- cubic PdSi64(2 1 1) surface (P-43m): r2SCAN (remark: may be polar) surface energy 1.5 J/m2
- rhombohedral KSr6(21-31) surface (R-3): r2SCAN surface energy 0.3 J/m2
- orthorhombic Ti3Sn7O20(1 1 0) surface (Cmmm): r2SCAN surface energy 1.3 J/m2
- orthorhombic Zr3AlC(0 1 0) surface (Cmcm): r2SCAN surface energy 1.8 J/m2